First-principles data

| crystal | symmetry | system | method | result |
|---|---|---|---|---|
| InCrFBr2 | P4/mmm | - | DFT-HSE06 | largest spin moment on one atom 3.696 μB |
| Co2PtPdCuSi | P-4m2 | 4/4 superlattice | BEEF-vdW | density of states within about 0.4 eV of the Fermi level 0.965 states/eV per atom; spin polarisation near the Fermi level -62.83 %; largest spin moment on one atom 1.913 μB |